Calculated properties

## β-CaB4O7
r2SCAN meta-GGA results
powder d_eff: 0.85 pm/V
largest second-harmonic generation d coefficient for all-parallel polarisations: 1.43 pm/V
Miller's delta: 0.102 pm/V

## Lu5Y3O12 (lutetium yttrium oxide) (I2_12_12_1, orthorhombic)
r2SCAN meta-GGA results
powder d_eff: 0.12 pm/V
largest second-harmonic generation d coefficient for all-parallel polarisations: 0.17 pm/V
Miller's delta: 0.006 pm/V

## Y2Si3O3N4 melilite
r2SCAN meta-GGA results
powder d_eff: 2.27 pm/V
largest second-harmonic generation d coefficient for all-parallel polarisations: 3.10 pm/V
Miller's delta: 0.071 pm/V

## ordered Ba0.25Sr2.75AlO4F (P422, tetragonal)
r2SCAN meta-GGA results
powder d_eff: 0.00 pm/V
largest second-harmonic generation d coefficient for all-parallel polarisations: 0.00 pm/V

## KCu2VS4 (Ama2)
r2SCAN meta-GGA results
powder d_eff: 9.58 pm/V
largest second-harmonic generation d coefficient for all-parallel polarisations: 16.3 pm/V
Miller's delta: 0.099 pm/V

## SrGa2O4 (Ama2)
r2SCAN meta-GGA results
powder d_eff: 0.89 pm/V
largest second-harmonic generation d coefficient for all-parallel polarisations: 1.47 pm/V
Miller's delta: 0.090 pm/V

## LiTl3Mo2O8 (P63mc)
r2SCAN meta-GGA results
powder d_eff: 1.75 pm/V
largest second-harmonic generation d coefficient for all-parallel polarisations: 2.06 pm/V
Miller's delta: 0.068 pm/V

## CaAgSb (calcium silver antimonide) (P6_3mc, hexagonal)
r2SCAN meta-GGA results
powder d_eff: 69.0 pm/V
largest second-harmonic generation d coefficient for all-parallel polarisations: 117 pm/V
Miller's delta: 0.034 pm/V

## ordered CdTe0.8S0.2 (R3m, rhombohedral)
r2SCAN meta-GGA results
powder d_eff: 43.6 pm/V
largest second-harmonic generation d coefficient for all-parallel polarisations: 84.9 pm/V
Miller's delta: 0.175 pm/V

## GaAlO3 (gallium aluminum oxide) (Pna2_1, orthorhombic)
r2SCAN meta-GGA results
powder d_eff: 0.28 pm/V
largest second-harmonic generation d coefficient for all-parallel polarisations: 0.57 pm/V
Miller's delta: 0.020 pm/V

## ScAlCO (P63mc)
r2SCAN meta-GGA results
powder d_eff: 17.0 pm/V
largest second-harmonic generation d coefficient for all-parallel polarisations: 28.8 pm/V
Miller's delta: 0.078 pm/V

## Ag4SiS4 (C2, monoclinic)
r2SCAN meta-GGA results
powder d_eff: 45.3 pm/V
largest second-harmonic generation d coefficient for all-parallel polarisations: 67.3 pm/V
Miller's delta: 0.176 pm/V

## TlH2PO3 (Pna2_1, orthorhombic)
r2SCAN meta-GGA results
powder d_eff: 0.93 pm/V
largest second-harmonic generation d coefficient for all-parallel polarisations: 1.31 pm/V
Miller's delta: 0.117 pm/V

## Cd4OS3 (Pmn2_1, orthorhombic)
r2SCAN meta-GGA results
powder d_eff: 0.44 pm/V
largest second-harmonic generation d coefficient for all-parallel polarisations: 0.99 pm/V
Miller's delta: 0.005 pm/V

## HgP2 (mercury phosphide) (Pna2_1, orthorhombic)
r2SCAN meta-GGA results
powder d_eff: 23.5 pm/V
largest second-harmonic generation d coefficient for all-parallel polarisations: 40.3 pm/V
Miller's delta: 0.019 pm/V

## CuBC4N4 (P-43m, cubic)
r2SCAN meta-GGA results
powder d_eff: 17.2 pm/V
largest second-harmonic generation d coefficient for all-parallel polarisations: 23.4 pm/V
RI: 1.767
Miller's delta: 1.798 pm/V

## ordered Mg0.25Zn0.75S (Pm, monoclinic)
r2SCAN meta-GGA results
powder d_eff: 4.08 pm/V
largest second-harmonic generation d coefficient for all-parallel polarisations: 6.78 pm/V
Miller's delta: 0.067 pm/V

## CuMg2GaSe4 (copper magnesium gallium selenide) (I-42m, tetragonal)
r2SCAN meta-GGA results
powder d_eff: 3.75 pm/V
largest second-harmonic generation d coefficient for all-parallel polarisations: 5.13 pm/V
Miller's delta: 0.028 pm/V

## COS (R3m, rhombohedral)
r2SCAN meta-GGA results
powder d_eff: 0.70 pm/V
largest second-harmonic generation d coefficient for all-parallel polarisations: 1.03 pm/V
Miller's delta: 0.194 pm/V

## ordered CdTe0.75Se0.25 (R3m, rhombohedral)
r2SCAN meta-GGA results
powder d_eff: 49.2 pm/V
largest second-harmonic generation d coefficient for all-parallel polarisations: 83.2 pm/V
Miller's delta: 0.190 pm/V

## monoclinic Ga2S3
r2SCAN meta-GGA results
powder d_eff: 18.3 pm/V
largest second-harmonic generation d coefficient for all-parallel polarisations: 27.4 pm/V
Miller's delta: 0.192 pm/V

## ordered Mg0.5Cd0.5Te0.75Se0.25 (C2, monoclinic)
r2SCAN meta-GGA results
powder d_eff: 20.2 pm/V
largest second-harmonic generation d coefficient for all-parallel polarisations: 28.0 pm/V
Miller's delta: 0.177 pm/V

## YScCF2 (P3m1, trigonal)
r2SCAN meta-GGA results
powder d_eff: 12.7 pm/V
largest second-harmonic generation d coefficient for all-parallel polarisations: 18.1 pm/V
Miller's delta: 0.080 pm/V

## AlSe (aluminum selenide) (P-6m2, hexagonal)
r2SCAN meta-GGA results
powder d_eff: 10.5 pm/V
largest second-harmonic generation d coefficient for all-parallel polarisations: 15.2 pm/V
Miller's delta: 0.087 pm/V